Calculated properties

formula, symmetry, case, functional, strain perpendicular to the (001) plane [%]
Zn2SiO4, I-42d, under biaxial strain of -1.5% in the (001) plane, r2SCAN, 2.057